{"compound": "Hf2TiVO8", "space_group": "Pmmm", "method": "HSE12s", "theoretical gap between filled and empty levels [eV]": 3.234, "largest spin moment on one atom [μB]": 0.903}
{"compound": "Ba2CuF6", "space_group": "#64", "system": "neutral F vacancy (5-fold site), 36 atoms/cell", "method": "r²SCAN0", "remark": "doubtful: the k-mesh, or the interpolation on it, may be too coarse", "theoretical gap between filled and empty levels [eV]": 0.776}
{"compound": "AsBiCa2O6", "space_group": "#36", "system": "Ti replacing Bi, 1 out of 4", "method": "r2SCAN", "theoretical gap between filled and empty levels [eV]": 1.714}
{"compound": "NaBiTi2O6", "space_group": "P4mm", "system": "Ge substituting for Bi, 1 in 4", "method": "PBEsol", "theoretical gap between filled and empty levels [eV]": 0.605}
{"compound": "ordered In0.375Ga0.375Al0.25Sb", "space_group": "#8", "system": "Si replacing Ga (site 1 of 3), 1 out of 9", "method": "HSE06", "theoretical gap between filled and empty levels [eV]": 0.000}
{"compound": "Cd3Zn3SSe5", "space_group": "P3m1", "system": "neutral Se vacancy (site 3 of 5), 36-atom cell", "method": "DD-RSH-CAM", "theoretical gap between filled and empty levels [eV]": 2.074}
{"compound": "chalcopyrite AgAlTe2", "system": "Sn replacing Te, 1 out of 16", "method": "HSE06", "theoretical gap between filled and empty levels [eV]": 0.969}
{"compound": "KNaPdSe2", "space_group": "#36", "system": "Ag replacing Pd, 1 out of 6", "method": "HSE06", "theoretical gap between filled and empty levels [eV]": 0.830, "net spin moment of the cell [μB]": 1, "largest spin moment on one atom [μB]": 0.172}
{"compound": "FrPbCO3F", "space_group": "P-6m2", "system": "neutral Fr vacancy, 28-atom cell", "method": "DD-RSH-CAM", "theoretical gap between filled and empty levels [eV]": 0.000}
{"compound": "ordered Sc0.375Ga0.375Al0.25N", "space_group": "#35", "system": "Zn replacing Al (site 2 of 2), 1 out of 4", "method": "HSE06", "theoretical gap between filled and empty levels [eV]": 0.000}
{"compound": "Ag4BiIn", "space_group": "#216", "system": "Mg replacing In, 1 out of 4", "method": "optB88-vdW", "theoretical gap between filled and empty levels [eV]": 0.000}
{"compound": "In2AlAsSb2", "space_group": "P3m1", "system": "neutral Al-on-Sb antisite (site 3 of 4), 36-atom cell", "method": "PBEsol+D3", "theoretical gap between filled and empty levels [eV]": 0.000}
{"compound": "ordered Mg0.5Cd0.5S0.75Te0.25", "space_group": "#160", "system": "As replacing Te, 1 out of 4", "method": "HSE06", "theoretical gap between filled and empty levels [eV]": 0.000}
{"compound": "CaO4Sb", "space_group": "#2", "system": "Cl replacing O (site 2 of 4), 1 out of 16", "method": "r2SCAN", "theoretical gap between filled and empty levels [eV]": 0.670}
{"compound": "As6Ga3In4Sb", "space_group": "#160", "method": "r²SCAN+D4", "theoretical gap between filled and empty levels [eV]": 0.000}
{"compound": "F5H2K2OV", "space_group": "#15", "system": "Pb replacing vanadium, 1 out of 4", "method": "HSE06", "theoretical gap between filled and empty levels [eV]": 1.621, "net spin moment of the cell [μB]": 5, "largest spin moment on one atom [μB]": 1.637}
{"compound": "Al2Ge2O7", "space_group": "#11", "system": "neutral Ge vacancy (site 1 of 2), 44 atoms/cell", "method": "HSE06", "theoretical gap between filled and empty levels [eV]": 3.158, "net spin moment of the cell [μB]": 2, "largest spin moment on one atom [μB]": 0.783}
{"compound": "PdSiTi", "space_group": "#62", "system": "Zn replacing Pd, 12.5% Zn doping", "method": "MS-PBEl", "remark": "doubtful: the cell isn't fully relaxed", "theoretical gap between filled and empty levels [eV]": 0.000}
{"compound": "Ga6AlAs4Sb3", "space_group": "P1", "system": "neutral Ga-on-As antisite (site 3 of 4), 28-atom cell", "method": "LDA", "theoretical gap between filled and empty levels [eV]": 0.000}
{"compound": "As2Ga5P2Sb2Sn", "space_group": "#8", "system": "mid pair", "method": "LDA", "theoretical gap between filled and empty levels [eV]": 0.000}
{"compound": "In7P2Sb5", "space_group": "P1", "system": "neutral In vacancy (site 2 of 7), 28-atom cell", "method": "r2SCAN", "theoretical gap between filled and empty levels [eV]": 0.000}
{"compound": "BaNiO4Pd", "space_group": "#74", "system": "Sr replacing Ba, 1 out of 4", "method": "PBEsol", "remark": "doubtful: the moment doesn't fit the electron count, so bands are partly filled on this k-mesh", "theoretical gap between filled and empty levels [eV]": 0.000}
{"compound": "Na3NbSe4", "space_group": "#217", "system": "neutral Na vacancy, 32 atoms/cell", "method": "HSE06", "remark": "doubtful: a missing or small moment may come from starting with too little spin, or none", "theoretical gap between filled and empty levels [eV]": 0.000}
{"compound": "scheelite-type BaMoO4", "space_group": "I41/a", "system": "Pb substituting for Mo, 1 in 4", "method": "evGW@r²SCAN", "theoretical gap between filled and empty levels [eV]": 3.841}